DFT results

Q: What does r2SCAN give for Li₂ZnBr₂I₂ (space group No. 1) (+2% uniaxial strain along [010], other dimensions held)?
A: The average electron effective mass is 0.42 m_e.

Task: estimate the LDA result for TiSnPtS₆ (space group No. 156) (+1.6% biaxial strain in the (0001) plane, other dimensions held).
Answer: theoretical Eg (direct) 0.356 eV

Q: What does PBEsol give for Ir₃Fe (space group No. 63) (+2% biaxial strain in the (001) plane, other dimensions held)?
A: The magnetization M is 0.00 Bohr magnetons per atom.

Q: What does SG4 give for HfMo3W2N6 (space group P3m1) (on the lattice of HfMo3Cr2N6)?
A: The density of electronic states g(E) within roughly 0.4 eV on either side of the Fermi level is 0.356 states/eV per atom.

Q: What does PET-OMat-S+D3(BJ) (machine-learned potential) give for Li4NCl (space group R-3m) (+1.5% biaxial strain in the (10-10) plane)?
A: The V/N is 12.0 Å^3/atom.

Q: What does PET-OMat-S (machine-learned potential) give for RuCo3Ni3 (space group R3m) (+1.5% biaxial strain in the (0001) plane)?
A: The strain energy Es is 6.765 meV per atom and the mean in-plane stress σ∥ (positive = tensile) is 6.184 GPa.

Task: estimate the MACE-MPA-0 (machine-learned potential) result for Y₃As₂ (space group No. 166).
Answer: V/N 27.9 Å^3/atom

Task: estimate the PET-OMAD-S (machine-learned potential) result for ordered Hg₀.₅Cd₀.₅Te (space group No. 186).
Answer: G_VRH 10.18 GPa, Young's modulus E in the Hill approximation 28.08 GPa, elastic constant C11 53.24 GPa, elastic constant C12 35.03 GPa, elastic constant C13 27.48 GPa and elastic constant C33 61.54 GPa

Task: estimate the r2SCAN result for MgV₂O₅ (space group No. 63) (at 12 GPa) (remark: doubtful).
Answer: mh* (harmonic average over directions) 4.103 m_e

Task: estimate the r²SCAN+rVV10 result for 2H-WSe₂.
Answer: average electron effective mass 0.49 m_e

Task: estimate the r²SCAN+SOC result for Mn₃CuAl₄ (space group No. 47).
Answer: magnetization M 1.04 Bohr magnetons per atom

Q: What does PBEsol give for Rb2AgCoCl6 (space group P-3m1) (remark: doubtful)?
A: The static εr is 6.9.

Task: estimate the EAM (force field) result for Ti₂Co₂Al (space group No. 71) (remark: doubtful: it relaxed to a cell whose proportions differ from the given one's by over 8%).
Answer: lowest optical phonon frequency at Γ (imaginary shown as negative) -70.34 cm^-1

Task: estimate the HSE06+D3(BJ) result for C₄H₃BrN₂ (space group No. 14) (at 4 GPa).
Answer: theoretical Eg (direct) 4.224 eV

Task: estimate the HSE06 result for BaSrZrS₄ (space group No. 11) (on the lattice of BaSrTiS4).
Answer: theoretical Eg (direct) 3.233 eV

Q: What does r2SCAN give for Ta₂MnPd₉ (space group No. 139) (+2.4% uniaxial strain along [100]) (remark: not the ground state)?
A: The theoretical E_gap is 0.00 eV.

Task: estimate the PBEsol result for Ti5Ta (space group P-62m) (+1.2% uniaxial strain along [0001]).
Answer: density of electronic states g(E) within roughly 0.2 eV on either side of the Fermi level 1.490 states/eV per atom, strain energy Es 1.121 meV per atom and σ_uniaxial (tensile > 0) 1.865 GPa

Task: estimate the HSE06 result for ordered Rb₀.₅NaLi₁.₅P (space group No. 166).
Answer: formation energy -0.47 eV/atom

Task: estimate the LDA result for ordered MnS₀.₅Te₀.₅ (space group No. 122) (remark: not the ground state).
Answer: magnetization M 2.40 Bohr magnetons per atom

Task: estimate the SevenNet-l3i5 (machine-learned potential) result for LiBa2O6I (space group Fm-3m).
Answer: bulk modulus 82 GPa

Q: What does PET-OMat-S (machine-learned potential) give for TaWNb₂Si₄Sb₄ (space group No. 107) (remark: without LO-TO splitting)?
A: The top zone-centre optical mode is 386 cm^-1.

Task: estimate the PET-OMat-S (machine-learned potential) result for TiCo₅As (space group No. 123).
Answer: G_VRH 53.36 GPa, Young's modulus E in the Hill approximation 144.1 GPa, elastic constant C11 211.4 GPa, elastic constant C12 121.7 GPa, elastic constant C13 150.3 GPa and elastic constant C33 179.0 GPa

Task: estimate the SCAN+rVV10 result for Rb₂TiWN₄ (space group No. 82) (+2% biaxial strain in the (001) plane, other dimensions held).
Answer: theoretical Eg (direct) 2.045 eV

Task: estimate the PET-OMAD-S (machine-learned potential) result for RhAg₃Cu₄ (space group No. 10) (+0.8% biaxial strain in the (001) plane).
Answer: V/N 13.9 Å^3/atom

Q: What does DD-PBE0 give for LiH₃NBr (space group No. 4)?
A: The theoretical E_gap is 7.54 eV.

Q: What does PBEsol give for MnRhNiGa (space group No. 47)?
A: The formation energy is -0.35 eV/atom.

Q: What does PBEsol give for Mg₂Zn₄Se₅S (space group No. 1)?
A: The V/N is 23.0 Å^3/atom.

Q: What does HISS give for NbCr3Al2C2 (space group P3m1) (-2% biaxial strain in the (0001) plane)?
A: The theoretical E_gap is 0.00 eV.

Q: What does r²SCAN+rVV10 give for VHf₃S₄Te₄ (space group No. 156)?
A: The magnetization M is 0.10 Bohr magnetons per atom.

Q: What does PBEsol give for MnCo₄MgAl₂ (space group No. 47)?
A: The density of electronic states g(E) within roughly 0.2 eV on either side of the Fermi level is 0.596 states/eV per atom, the DOS spin polarization near EF is 47.42 %, the G_VRH is 105.8 GPa, the Young's modulus E in the Hill approximation is 263.7 GPa, the largest local magnetic moment (spin contribution) is 2.543 μ_B and the Poisson's ratio (Voigt–Reuss–Hill average) is 0.245.

Task: estimate the PBEsol result for ordered Sc₀.₆In₀.₄N (space group No. 71) (+3% biaxial strain in the (100) plane) (remark: doubtful).
Answer: static εr 71.9

Q: What does r2SCAN give for K₂BiRuO₆ (space group No. 225) (on the lattice of K2NbRuO6)?
A: The bulk modulus is 195 GPa.